Relaxed structures from a DFT study of randomly placed Co atoms on Si sites in CoSi2 (Fm-3m); 2.9 per 100 lattice sites, or 4% of the Si sites, begun with parallel moments

They can include metastable forms, forms that only their symmetry keeps from distorting, and reference structures, such as a clean host or a free molecule. Many lattices were held, and may come from another functional. Learned potentials proposed many of the starting structures, and made any amorphous part.

A periodic cell (75 Co and 132 Si atoms, net moment 0.4 μB), relaxed in PBEsol with the lattice free:
207
Lattice="5.3135 -7.9776 7.9814 -10.5998 -7.9525 -2.6537 7.9481 -7.954 -10.6032" pbc="T T T"
Co -2.648 -15.903 -13.251
Si -1.313 -14.573 -11.95
Co 0.023 -15.881 -10.574
Co -2.651 -13.261 -10.606
Co 2.647 -13.247 -10.615
Co 5.297 -10.611 -10.602
Si -1.331 -17.246 -9.28
Si 1.327 -17.227 -9.258
Si -3.971 -14.59 -9.273
Si -1.313 -14.584 -9.276
Co 1.365 -14.587 -9.271
Co 3.932 -14.585 -9.27
Si 3.982 -11.958 -9.279
Si -1.325 -11.93 -9.275
Si 1.327 -11.946 -9.288
Si 6.629 -11.927 -9.266
Si 3.967 -9.278 -9.282
Si 6.632 -9.28 -9.272
Co -5.301 -13.254 -7.961
Co 0.027 -13.289 -7.97
Co 5.284 -13.287 -7.96
Co -2.644 -10.608 -7.953
Co 2.655 -10.625 -7.954
Co 5.294 -7.948 -7.953
Co 0.001 -18.564 -7.938
Co -2.64 -15.912 -7.945
Co 2.652 -15.926 -7.938
Co 7.951 -10.609 -7.946
Si 1.337 -19.904 -6.618
Si 1.344 -17.25 -6.607
Si -1.331 -17.238 -6.62
Si 3.961 -17.243 -6.613
Si -3.979 -14.586 -6.619
Si -1.324 -14.582 -6.607
Si 1.33 -14.602 -6.63
Si 3.979 -14.601 -6.626
Si 6.639 -14.584 -6.608
Si -1.309 -11.952 -6.642
Si 6.615 -11.955 -6.631
Si -6.625 -11.93 -6.625
Si -3.965 -11.94 -6.62
Si 1.332 -11.938 -6.611
Si 3.979 -11.934 -6.612
Si 9.269 -11.942 -6.623
Si -3.979 -9.278 -6.636
Si -1.316 -9.284 -6.628
Si 1.33 -9.279 -6.628
Si 3.972 -9.288 -6.619
Si 6.62 -9.286 -6.621
Si 3.968 -6.634 -6.614
Co 2.665 -18.591 -5.279
Co 0.003 -15.926 -5.292
Co 5.312 -15.931 -5.294
Co -2.64 -13.266 -5.291
Co 2.654 -13.274 -5.29
Co 7.957 -13.264 -5.279
Co -5.298 -10.605 -5.301
Co 0.002 -10.618 -5.296
Co 5.303 -10.606 -5.289
Co 2.651 -7.956 -5.293
Co -2.654 -7.947 -5.307
Si 1.329 -19.912 -3.951
Si 6.654 -19.906 -3.966
Si -1.313 -17.259 -3.955
Si 9.277 -17.27 -3.964
Si 1.342 -17.244 -3.952
Si 3.985 -17.25 -3.953
Si -3.962 -14.593 -3.964
Si 1.33 -14.604 -3.967
Si 3.98 -14.596 -3.959
Si 6.637 -14.597 -3.956
Si 9.288 -14.605 -3.97
Si -6.619 -11.941 -3.966
Si -3.979 -11.934 -3.971
Si -1.325 -11.945 -3.976
Si 1.329 -11.942 -3.953
Si 3.986 -11.937 -3.969
Si 6.62 -11.933 -3.975
Si -9.27 -9.28 -3.973
Si -6.627 -9.274 -3.978
Si -3.974 -9.283 -3.974
Si -1.327 -9.283 -3.976
Si 1.328 -9.28 -3.98
Si -3.977 -6.644 -3.976
Si -1.322 -6.63 -3.98
Si 1.326 -6.627 -3.973
Si 3.977 -6.638 -3.962
Si 1.331 -3.978 -3.974
Si 3.984 -19.914 -3.941
Si 6.645 -17.243 -3.944
Si -1.304 -14.571 -3.946
Si 11.925 -14.591 -3.938
Si 9.282 -11.947 -3.947
Si 3.955 -9.304 -3.949
Si 6.645 -9.303 -3.948
Co -2.658 -5.303 -2.655
Co 0 -18.6 -2.648
Co 5.317 -18.59 -2.632
Co -2.635 -15.929 -2.638
Co 2.658 -15.919 -2.632
Co 7.965 -15.917 -2.628
Co -5.294 -13.268 -2.642
Co 5.309 -13.263 -2.63
Co 10.593 -13.257 -2.612
Co 0.03 -13.246 -2.613
Co -7.947 -10.608 -2.644
Co -2.641 -10.612 -2.639
Co 2.625 -10.638 -2.613
Co 7.975 -10.637 -2.616
Co -0.003 -7.965 -2.645
Co 5.303 -7.968 -2.644
Co -5.301 -7.943 -2.638
Co 2.65 -5.307 -2.642
Si 1.346 -19.9 -1.29
Si 1.334 -17.274 -1.314
Si 3.984 -17.251 -1.298
Si 6.649 -17.261 -1.296
Si -1.304 -17.244 -1.301
Si -3.968 -14.591 -1.313
Si -1.316 -14.599 -1.31
Si 1.344 -14.585 -1.308
Si 3.989 -14.606 -1.289
Si 6.624 -14.604 -1.298
Si 9.288 -14.595 -1.302
Si 11.94 -14.609 -1.307
Si 3.962 -11.955 -1.308
Co 9.283 -11.952 -1.301
Si -6.621 -11.936 -1.318
Si -3.971 -11.943 -1.313
Si -1.311 -11.927 -1.313
Co 1.33 -11.936 -1.268
Si 6.645 -11.947 -1.304
Si -9.259 -9.261 -1.308
Si -6.627 -9.288 -1.321
Si -3.975 -9.288 -1.32
Si -1.353 -9.26 -1.294
Si 1.307 -9.301 -1.314
Si 3.985 -9.292 -1.314
Si 6.623 -9.284 -1.316
Si -6.625 -6.623 -1.306
Si -3.976 -6.615 -1.308
Si -1.32 -6.636 -1.328
Si 1.331 -6.638 -1.315
Si 3.974 -6.637 -1.316
Si -3.978 -3.966 -1.331
Si -1.315 -3.978 -1.323
Si 1.318 -3.978 -1.32
Co 0.027 -15.919 0.014
Co 5.323 -15.935 0.026
Co -2.629 -13.259 0.025
Co 2.658 -13.275 0.024
Co 7.978 -13.262 0.012
Co -5.298 -10.599 0.017
Co -0.019 -10.6 0.016
Co 5.303 -10.631 0.019
Co 2.645 -7.983 0.016
Co -2.683 -7.93 0.039
Co -0.008 -5.314 0.011
Si -3.96 -14.603 1.342
Si -1.314 -14.616 1.332
Si 3.988 -14.606 1.335
Si 6.652 -14.593 1.344
Si 3.973 -11.964 1.348
Si 9.289 -11.95 1.346
Si -6.615 -11.946 1.341
Si -3.979 -11.937 1.328
Co 1.318 -11.937 1.308
Si -1.325 -9.283 1.321
Si 1.317 -9.311 1.343
Si 3.986 -9.29 1.344
Si 6.641 -9.297 1.346
Si -1.333 -6.636 1.34
Si 1.322 -6.638 1.336
Si 3.986 -6.645 1.338
Si 1.332 -3.987 1.337
Si -1.302 -17.257 1.352
Si 1.336 -14.574 1.358
Si 6.629 -11.953 1.358
Si -1.294 -11.942 1.362
Si -3.959 -9.295 1.365
Co 2.632 -10.647 2.647
Co -2.633 -15.921 2.678
Co -5.284 -13.27 2.67
Co 0.019 -13.269 2.666
Co 5.305 -13.277 2.677
Co -2.628 -10.627 2.68
Co 7.965 -10.624 2.669
Co 0.001 -7.975 2.666
Co 5.311 -7.972 2.669
Co 2.658 -5.315 2.665
Si -3.976 -14.611 4
Si -1.295 -14.581 3.984
Si -3.951 -11.953 3.991
Si 1.32 -11.957 3.977
Co -1.309 -11.944 3.986
Si 3.994 -11.942 4.007
Si -1.31 -9.309 3.989
Si 1.348 -9.277 4.004
Si 3.977 -9.316 3.984
Si 6.633 -9.298 4.002
Si 1.337 -6.642 3.994
Si 3.979 -6.645 3.997
Co -2.612 -13.266 5.309
Co 0 -10.639 5.299
Co 5.31 -10.624 5.33
Co 2.666 -7.974 5.325
Si 3.984 -9.296 6.653

A periodic cell (75 Co and 132 Si atoms, net moment 4.7 μB), relaxed in PBEsol with the lattice free:
207
Lattice="7.9667 7.9575 -5.3125 -10.6082 7.9469 -2.651 -0.0021 7.9462 13.261" pbc="T T T"
Si -1.302 14.572 -6.651
Si -3.976 14.587 -6.629
Co 0.016 10.605 -5.316
Co -2.653 13.26 -5.316
Si 3.975 6.635 -3.99
Si -3.965 9.275 -3.988
Si -1.314 9.286 -3.986
Si 1.335 9.273 -3.977
Si 3.986 9.286 -3.991
Si 6.655 9.266 -4.001
Co -6.628 11.924 -3.977
Si -3.977 11.927 -3.984
Si -1.32 11.928 -3.975
Si 1.34 11.936 -3.997
Si 4 11.923 -3.989
Si -3.968 14.583 -3.972
Si -1.315 14.579 -3.987
Si 1.324 14.587 -3.984
Co 0.004 7.95 -2.66
Co -5.313 7.951 -2.662
Co 5.307 7.954 -2.66
Co -7.942 10.608 -2.674
Co -2.655 10.605 -2.657
Co 2.657 10.616 -2.653
Co -5.315 13.232 -2.673
Co 0.016 13.255 -2.656
Co -2.642 15.899 -2.654
Co 2.672 5.285 -2.637
Si -3.97 3.974 -1.317
Si -1.318 3.98 -1.321
Si 1.323 3.965 -1.342
Si -6.624 6.63 -1.315
Si -3.975 6.624 -1.328
Si -1.322 6.628 -1.337
Si 1.323 6.631 -1.337
Si 3.983 6.624 -1.331
Si -9.273 9.289 -1.33
Si -6.632 9.268 -1.315
Si -3.969 9.274 -1.334
Si -1.322 9.276 -1.331
Si 1.33 9.275 -1.331
Si 3.983 9.279 -1.327
Si 6.641 9.281 -1.338
Si -6.628 11.926 -1.333
Si -3.972 11.925 -1.318
Si -1.318 11.927 -1.333
Si 1.325 11.927 -1.318
Si 3.993 11.944 -1.348
Si -3.983 14.564 -1.342
Si -1.322 14.573 -1.324
Si 1.343 14.585 -1.331
Si -3.977 17.223 -1.331
Si -1.319 17.234 -1.329
Co -2.651 2.633 -0.015
Co -5.306 5.303 -0.002
Co 0.012 5.301 0.001
Co -2.649 7.942 0.002
Co 2.66 7.947 -0.004
Co -7.96 7.951 -0.007
Co -5.306 10.596 -0.003
Co 0.009 10.6 0.004
Co 5.314 10.615 -0.013
Co -2.649 13.251 -0.006
Co 2.688 13.28 -0.031
Co -5.297 15.899 -0.008
Co 0.009 15.903 -0.006
Co -2.644 18.557 -0.008
Si -1.335 3.968 1.312
Si 1.32 3.965 1.33
Si -3.972 6.611 1.331
Si -1.329 6.609 1.328
Si 1.338 6.634 1.314
Si 3.987 6.628 1.329
Si -9.282 9.266 1.334
Si -6.614 9.256 1.345
Si -3.982 9.27 1.319
Si -1.321 9.274 1.318
Si 1.316 9.257 1.335
Si 3.985 9.283 1.32
Si -9.272 11.917 1.329
Si -6.628 11.918 1.329
Si -3.97 11.926 1.325
Si -1.321 11.925 1.324
Si 1.348 11.945 1.305
Si 3.983 11.928 1.323
Si 6.645 11.93 1.322
Si -6.628 14.576 1.321
Si -3.978 14.574 1.321
Si -1.318 14.579 1.321
Si 1.324 14.569 1.33
Si 3.987 14.593 1.311
Si -3.966 17.231 1.318
Si -1.309 17.236 1.329
Si 1.326 17.228 1.307
Si -1.327 19.872 1.299
Co 0 2.651 2.649
Co -2.648 5.292 2.641
Co 2.652 5.298 2.644
Co 2.651 10.601 2.636
Co 0.006 13.246 2.648
Co 5.314 13.267 2.64
Co -2.648 15.902 2.647
Co 2.661 15.914 2.646
Co -5.276 7.919 2.676
Co -0.024 7.921 2.671
Co -7.956 10.596 2.654
Co -2.652 10.586 2.655
Co -5.303 13.247 2.651
Co 0.017 18.573 2.664
Co -2.627 21.213 2.662
Si -1.33 3.983 3.964
Co -3.946 6.626 3.984
Co -1.359 6.624 3.979
Si 1.32 6.623 3.98
Si -6.639 9.275 3.977
Si -3.976 9.262 3.99
Si -1.327 9.262 3.99
Si 1.337 9.278 3.963
Si 3.981 9.272 3.972
Si -9.3 11.938 3.96
Si -6.634 11.93 3.974
Si -3.975 11.923 3.982
Si -1.322 11.924 3.972
Si 1.331 11.919 3.972
Si 3.982 11.924 3.964
Si 6.646 11.943 3.984
Si -6.625 14.573 3.979
Si -3.971 14.572 3.976
Si -1.324 14.571 3.978
Si 1.329 14.574 3.971
Si 3.977 14.568 3.978
Si 6.635 14.586 3.966
Si -6.627 17.219 3.969
Si -3.976 17.229 3.974
Si -1.328 17.22 3.966
Si 1.33 17.233 3.978
Si -3.981 19.87 3.964
Si -1.31 19.893 3.974
Co -0.025 5.326 5.279
Co 2.647 7.944 5.303
Co -2.649 7.963 5.326
Co -5.304 10.595 5.31
Co 0.001 10.589 5.307
Co 5.307 10.604 5.294
Co -7.961 13.246 5.308
Co -2.649 13.248 5.308
Co 2.662 13.251 5.302
Co -5.292 15.901 5.307
Co 0.008 15.909 5.3
Co 5.329 15.914 5.284
Co -2.635 18.563 5.299
Co 2.644 18.578 5.276
Co 0.008 21.205 5.287
Si -1.326 6.626 6.618
Si 1.325 6.631 6.647
Si -3.977 9.279 6.636
Si 1.336 9.267 6.625
Si -6.634 11.921 6.639
Si -3.953 11.915 6.632
Si -1.329 11.926 6.625
Si 1.332 11.924 6.626
Si 3.985 11.925 6.626
Si -9.276 14.562 6.646
Si -6.62 14.58 6.609
Si -3.986 14.557 6.641
Si -1.321 14.575 6.624
Si 1.33 14.572 6.63
Si 3.997 14.593 6.612
Si 6.643 14.571 6.629
Si -6.631 17.206 6.631
Si -3.99 17.241 6.636
Si -1.324 17.225 6.628
Si 1.34 17.226 6.63
Si 3.958 17.233 6.612
Si -3.97 19.87 6.618
Si -1.317 19.88 6.647
Si 1.32 19.886 6.61
Si -1.329 9.276 6.65
Co -2.652 15.904 7.945
Co 2.659 15.899 7.947
Co -0.015 7.954 7.97
Co -2.642 10.588 7.985
Co 2.654 10.598 7.962
Co -5.326 13.23 7.966
Co 0.005 13.241 7.957
Co 5.307 13.255 7.955
Co -7.961 15.885 7.971
Co -5.315 18.567 7.964
Si -3.962 9.263 9.294
Co -1.324 9.273 9.282
Si 1.322 9.275 9.276
Co -6.642 11.929 9.281
Si -3.995 11.931 9.28
Si -1.314 11.913 9.291
Si 1.332 11.94 9.278
Si 3.981 11.926 9.285
Co -9.271 14.563 9.282
Si -6.645 14.559 9.285
Si -3.974 14.581 9.269
Si -1.32 14.573 9.277
Si 1.345 14.566 9.29
Si -6.618 17.238 9.272
Co 0.002 10.579 10.597
Co -2.657 13.238 10.6
Co -10.585 15.87 10.596
Si -1.33 9.271 11.926
Si 1.326 9.258 11.943

A periodic cell (75 Co and 132 Si atoms, net moment 4.8 μB), relaxed in PBEsol with the lattice free:
207
Lattice="10.6138 -2.6513 7.9449 2.6532 13.2539 -0.0005 -5.3116 2.6513 13.2479" pbc="T T T"
Si 1.328 1.327 1.329
Si 1.335 3.979 1.335
Si 1.311 6.615 1.312
Si 1.324 9.275 1.323
Si 3.982 11.927 1.321
Co 2.651 10.606 2.647
Co 2.654 0.004 2.652
Co -0.004 2.655 2.651
Co 2.652 5.301 2.657
Si -1.335 1.325 3.973
Si 1.33 1.32 3.968
Si 3.966 1.342 3.985
Si 1.324 3.983 3.985
Si 3.989 3.965 3.965
Si 1.319 6.632 3.962
Si 3.988 6.633 3.967
Si 6.638 6.627 3.974
Si 1.323 9.282 3.976
Si 3.98 9.277 3.973
Si 6.634 9.281 3.97
Si 1.323 11.932 3.973
Si 3.976 11.93 3.975
Si 6.631 11.931 3.973
Co 5.315 0.005 5.3
Co 7.978 2.63 5.312
Co 2.631 2.665 5.312
Co 0.01 5.289 5.318
Co 5.304 5.297 5.297
Co 2.649 7.946 5.301
Co 7.964 7.954 5.305
Co -0.01 10.604 5.301
Co 5.309 10.607 5.306
Co 2.65 13.263 5.3
Si 6.63 -1.338 6.624
Si -1.335 1.322 6.632
Si 1.338 1.316 6.633
Si 3.971 1.321 6.602
Si 6.65 1.32 6.615
Co 9.287 1.323 6.617
Si -1.323 3.978 6.623
Co 1.323 3.977 6.623
Si 3.97 3.977 6.618
Si 6.625 3.979 6.615
Si 9.291 3.964 6.622
Si -1.353 6.649 6.602
Si 1.327 6.617 6.626
Si 3.988 6.633 6.627
Si 6.633 6.626 6.624
Si 9.29 6.629 6.622
Si 1.327 9.277 6.626
Si 3.983 9.274 6.623
Si 6.639 9.272 6.62
Si 9.269 9.298 6.643
Si 1.319 11.928 6.624
Si 3.97 11.933 6.616
Si 6.631 11.932 6.632
Co 10.612 -2.64 7.945
Co 7.964 0.015 7.935
Co 5.303 2.633 7.932
Co 10.598 2.629 7.933
Co 0.019 2.665 7.927
Co 2.645 5.29 7.943
Co 7.963 5.292 7.948
Co -0.002 7.941 7.946
Co 10.606 7.956 7.947
Co 2.661 -0.008 7.959
Co 5.31 7.95 7.958
Co 2.659 10.599 7.952
Co 7.944 10.625 7.973
Co -0.008 13.258 7.955
Si 6.637 -1.308 9.258
Si 9.275 -1.331 9.278
Si -1.317 1.342 9.258
Si 1.315 1.325 9.268
Si 3.981 1.312 9.27
Si 6.63 1.33 9.282
Si 9.284 1.323 9.262
Si -1.33 3.972 9.278
Si 1.328 3.975 9.263
Si 3.994 3.973 9.269
Si 6.62 3.971 9.268
Si 9.296 3.979 9.278
Si -1.333 6.627 9.271
Si 1.328 6.638 9.272
Si 3.972 6.6 9.267
Si 6.632 6.614 9.282
Si 9.289 6.631 9.269
Si -1.325 9.271 9.272
Si 1.34 9.257 9.29
Si 3.97 9.266 9.275
Si 6.633 9.287 9.271
Si 9.269 9.252 9.281
Si 11.938 9.278 9.273
Si -1.336 11.929 9.275
Si 1.326 11.926 9.273
Si 3.991 11.93 9.273
Co 6.629 11.929 9.277
Co 5.293 -0.014 10.589
Co 2.656 2.648 10.597
Co -2.657 2.651 10.589
Co 7.959 2.658 10.595
Co 0.006 5.302 10.586
Co 5.307 5.29 10.58
Co 10.607 5.298 10.597
Co -2.668 7.949 10.597
Co 2.682 7.923 10.623
Co 7.932 7.935 10.622
Co -0.002 10.595 10.593
Co 5.32 10.61 10.587
Co 10.595 10.605 10.59
Co 2.659 13.254 10.593
Si -1.328 1.328 11.919
Si 1.315 1.323 11.917
Si 3.982 1.331 11.932
Si 6.62 1.32 11.899
Si 9.276 1.329 11.915
Si -3.974 3.967 11.914
Si -1.328 3.973 11.921
Si 1.315 3.972 11.922
Si 3.984 3.995 11.9
Si 6.614 3.971 11.92
Si 9.306 3.955 11.941
Si -1.325 6.623 11.922
Si 1.337 6.625 11.926
Co 4.013 6.624 11.922
Co 6.597 6.628 11.922
Si 9.277 6.624 11.919
Si -1.332 9.277 11.926
Si 1.323 9.282 11.914
Si 3.997 9.285 11.917
Si 6.622 9.258 11.939
Si 9.294 9.281 11.917
Si -1.328 11.925 11.922
Si 1.318 11.933 11.916
Si 3.984 11.933 11.936
Si 6.624 11.924 11.904
Si 9.291 11.937 11.924
Si -1.333 14.58 11.922
Co 7.953 0.008 13.247
Co 5.292 2.644 13.249
Co 0.008 2.657 13.249
Co -2.663 5.302 13.245
Co 2.676 5.313 13.226
Co 7.934 5.32 13.213
Co 0.005 7.951 13.242
Co 2.655 10.599 13.236
Co 7.954 10.605 13.235
Co -0.002 13.256 13.245
Co 5.314 13.268 13.25
Co 5.302 7.968 13.258
Co -2.662 10.6 13.251
Si 1.331 1.33 14.57
Co 3.976 1.329 14.566
Si 6.617 1.327 14.567
Si -1.331 3.979 14.574
Si 1.337 3.998 14.561
Si 3.976 3.962 14.569
Si 6.636 3.983 14.563
Si -1.331 6.631 14.573
Si 1.318 6.622 14.577
Si 3.976 6.639 14.556
Si 6.626 6.632 14.552
Si 9.289 6.62 14.572
Si -1.329 9.273 14.573
Si 1.322 9.28 14.571
Si 3.983 9.287 14.575
Si 6.619 9.287 14.577
Si 9.284 9.278 14.571
Si -1.332 11.93 14.57
Si 1.324 11.929 14.566
Si 3.972 11.923 14.564
Si 6.626 11.938 14.566
Si 9.285 11.925 14.577
Si 1.325 14.583 14.568
Co 5.287 0.022 15.875
Co 2.668 2.639 15.89
Co 7.956 2.648 15.888
Co 0.002 5.299 15.895
Co 5.299 5.298 15.892
Co 2.65 7.949 15.89
Co 7.954 7.945 15.883
Co -0.001 10.606 15.894
Co 5.305 10.622 15.903
Co 2.658 13.257 15.896
Si 1.314 1.332 17.223
Si 3.979 1.317 17.209
Si 6.622 1.333 17.235
Si 1.327 3.968 17.197
Si 3.977 3.982 17.234
Si 6.634 3.969 17.212
Si 1.339 6.612 17.236
Si 3.97 6.633 17.209
Si 6.631 6.63 17.215
Si 3.978 9.283 17.22
Si 6.626 9.275 17.222
Si 3.968 11.93 17.229
Si 6.639 11.927 17.235
Si 9.266 11.947 17.205
Co 5.287 2.658 18.55
Co 5.298 7.943 18.545
Co 7.959 10.605 18.54
Co 5.301 13.263 18.544
Si 3.976 1.34 19.875
Si 6.619 3.973 19.868
Si 6.629 6.634 19.878
Si 6.63 9.282 19.872
Si 6.629 11.926 19.873
